r²SCAN+rVV10 run on K2ZnS2 in Ibam, face: (0 1 0), rich: S finished: γ_(010) (most stable termination, S-rich limit) = 0.30 J m⁻²